Simulation summary

When NaW2O5(AsO4) [P212121] is calculated with DFT (r2SCAN), the W 5d orbital occupancy per atom is 3.0, the centre of gravity of the occupied W 5d states with respect to the top of the valence band is -4.17 eV, the As 4s orbital occupancy per atom is 0.5, the centre of gravity of the occupied As 4s states with respect to the top of the valence band is -8.77 eV, the As 4p orbital occupancy per atom is 1.1 and the centre of gravity of the occupied As 4p states with respect to the top of the valence band is -4.79 eV. We ran DFT (r2SCAN) on orthorhombic SrHfO$_{3}$ [Pnma] and found that its electron density-of-states effective mass is 0.87 mₑ, its electron effective density of states (Nc) at 300 K is 2e+19 cm^-3, its energy separation to the next conduction band is 0.01 eV, its effective mass of a hole (m*$_{h}$) is 3.7 mₑ, its m$_{h}$* (DOS) is 9.9 mₑ and its valence band effective density of states N$_{v}$ at 300 K is 7.8e+20 cm^-3. When TlMnCr$_{2}$O$_{8}$ [C2/m] is calculated with r2SCAN+U, the average volume per atom is 15.7 A^3/atom. When TaV5Ru6 [Cmmm] is calculated with DFT (r2SCAN), the Drude plasma energy ħΩ_p is 4.32 eV, the square root of the mean-square Fermi velocity is 3.10 ×10⁵ m/s, the ρ$_{0λ}$ product is 9.70 ×10⁻¹⁶ Ω m², the ω$_{p}$,min is 4.10 eV, the highest plasma frequency ω$_{p}$ in any direction is 4.49 eV and the ρ × λ (best axis) is 8.82 ×10⁻¹⁶ Ω m².